Simulation summary

crystal & symmetry & case & method & result & measured \\
\hline
spinel magnesium orthogermanate & - & Cu$_\text{Ge}$, 25% Cu-doped & HISS & calculated widest gap near the Fermi level 3.476 eV; calculated gap between filled and empty levels 2.224 eV; net spin moment of the cell 3 μB; largest spin moment on one atom 1.153 μB & Mg2GeO4 (spinel, Fd-3m): optical gap = 5.1 eV (film, spectroscopic ellipsometry) \\
intermetallic FeCo$_{8}$(1 0 0) surface & #139 & d$_{slab}$ = 11.1 Å & r²SCAN & net magnetic moment 1.92 μB per atom & - \\
Ga3Al5P4As4 & R3m & neutral As-on-Ga antisite (next to 1 As and 3 P), 48-atom cell & r²SCAN & mean outward shift of the defect site's first shell of neighbours 0.139 Å; largest shift of a host atom 0.147 Å & - \\
Zn$_{3}$S$_{2}$Te(10$\bar{1}$0) surface & #186 & d$_{slab}$ = 10.3 Å & HSE03+SOC & calculated band gap 1.09 eV & - \\